Simulation summary

- AlPO4 tridymite [P6_3mc, no. 186], (0001) in-plane biaxial strain of +2.4%: PBE+D4 electron effective mass 0.59 m0
- W4S3Se5 [P3m1], +1% biaxial strain in the (0001) plane: GFN1-xTB (tight binding) electron effective mass 0.55 m0
- tetragonal ZnPb4SSe4 [I4mm, no. 107]: DFT (PBE) electron effective mass 0.23 m0
- tetragonal SrMgTi2O6 [I4mm, no. 107]: rev-vdW-DF2 (remark: doubtful) electron effective mass 0.86 m0
- monoclinic YScIn2N4 [Cm, no. 8], shear strain of +4.5% between the [001] and [010] directions: vdW-DF-cx electron effective mass 0.15 m0
- monoclinic LiLa2TaO6 [P2_1/c, no. 14], (001) in-plane biaxial strain of -1%: DFT (PBEsol) (remark: doubtful) electron effective mass 2.20 m0
- α-TiNBr, (001) in-plane biaxial strain of +1.5%: LDA+U (remark: doubtful) electron effective mass 0.40 m0
- cubic Sr2ZrHfO6 [Fm-3m, no. 225]: mBJ electron effective mass 0.61 m0
- tetragonal ordered Ga0.8Al0.2N [I-4m2, no. 119], (100) in-plane biaxial strain of +1.5%: DFT (PBE) electron effective mass 0.17 m0
- orthorhombic AgSeVO5 [Pbcm, no. 57], (100) in-plane biaxial strain of +1.5%: DFT (PBEsol) (remark: doubtful) electron effective mass 0.82 m0
- monoclinic AlInGa2O6 [Cm, no. 8]: DFT (PBE) electron effective mass 0.24 m0
- ScB2N3 [Fmm2]: vdW-DF-cx electron effective mass 0.49 m0
- tetragonal Zn3SiO5 [P4/nmm, no. 129], (001) in-plane biaxial strain of -1%: DFT (PBE) electron effective mass 0.28 m0
- SnSe2, sheet: DFT (PBEsol) electron effective mass 0.31 m0
- Al2SeS, sheet, -1% biaxial strain in its plane: DFT (PBEsol) (remark: doubtful) electron effective mass 0.54 m0
- rhombohedral In2PBr [R3m, no. 160]: PBE+D3(BJ) electron effective mass 0.19 m0
- m-ZrO2: DFT-LDA electron effective mass 1.33 m0
- CrO3 [Ama2]: PBE+D3(BJ) (remark: doubtful) electron effective mass 6.75 m0
- tetragonal LuNbO4 [P-4m2, no. 115], P = 4 GPa: PW91 (remark: doubtful) electron effective mass 0.59 m0
- orthorhombic ordered Mg0.5Zn0.5O [Pmn2_1, no. 31], ε_[010] = +3%, uniaxial: DFT (PBE) electron effective mass 0.28 m0
- orthorhombic ordered LiCl0.75Br0.25 [Cmmm, no. 65]: vdW-DF2 electron effective mass 0.44 m0
- ZrNBr, sheet, +2% biaxial strain in its plane: DFT-LDA electron effective mass 0.62 m0
- HfZr2SiO8 [Amm2], on the lattice of HfZr2TiO8: DFT (PBEsol) electron effective mass 0.72 m0
- rhombohedral MgScGaO4 [R3m, no. 160], (0001) in-plane biaxial strain of +0.8%: DFT-LDA electron effective mass 0.41 m0
- monoclinic KNaTiO3 [C2/c, no. 15], ε = +3% along [010], all other strain components zero: DFT (PBEsol) (remark: doubtful) electron effective mass 3.25 m0
- rhombohedral La2ScAlO6 [R-3, no. 148], (0001) in-plane biaxial strain of -0.8%: DFT (PBEsol) (remark: doubtful) electron effective mass 1.73 m0
- Ga4AlP4As [Imm2]: PW91 electron effective mass 0.32 m0
- monoclinic ordered In0.75Al0.25N [Pm, no. 6], ε_[100] = -2%, uniaxial: DFT-LDA electron effective mass 0.08 m0
- orthorhombic CaSrTi2O6 [Amm2, no. 38]: DFT (PBEsol) electron effective mass 0.62 m0
- Mo4SSe7 [P3m1], +1% biaxial strain in the (0001) plane, other dimensions held: DFT (PBE) (remark: doubtful) electron effective mass 0.71 m0
- rhombohedral TiSiC2 [R3m, no. 160]: DFT (PBE) electron effective mass 0.81 m0
- tetragonal CsGaF4 [I-4m2, no. 119]: DFT (PBE) electron effective mass 0.66 m0